First-principles data

PBE predicts that C3 Sn1 V4 in P6_3/mmc has an atomic volume of 11.2 Å³ per atom.

r2SCAN predicts that gallium phosphide (GaP) in P6_422 has a theoretical density of 4.55 g/cm³, a decomposition energy (negative if stable) of 257 meV atom⁻¹ and a cohesive energy of 3.38 eV per atom. In the lab, GaP (F-43m) shows a cohesive energy of 3.61 eV per atom (heats of formation). In the lab, GaP (zincblende, F-43m) shows a density of 4.13 g/cm³ (300 K).

HSE06 gives AlVO4 in I-4 a calculated energy gap of 5.02 eV.

r2SCAN predicts that CoFeO(PO4) in C2/c has a max. AM spin splitting of 0.40 eV and an avg. altermagnetic splitting ΔE_avg of 0.082 eV.